Calculated properties

[optB88-vdW//r²SCAN+rVV10] θ-TaN(0001), with a full layer of NH in the places of the next N, reaction N-H* + Hf(NMe2)4 → N-Hf(NMe2)3* + HNMe2 (Hf(NMe2)4 = tetrakis(dimethylamido)hafnium), 0.89 nm² cell (remark: not checked against measurements; a structure isn't fully relaxed; its electronic state is in doubt; the gaseous product is hardly bound there): reaction energy before product desorption, relative to the separated reactants = -0.91 eV
[r²SCAN+rVV10] pristine W(110), reaction HfCl4 → HfCl3* + Cl* at a full inhibitor layer of octylphosphonic acid (bound by OctPO3H2 → PC8H18O3* + ½ H2; 5.4 per nm²), 1.48 nm² cell (remark: not checked against measurements; includes a rearrangement of the surface; other bonds change too; the inhibitors move aside, over an unknown barrier): reaction energy before product desorption, relative to the separated reactants = -0.26 eV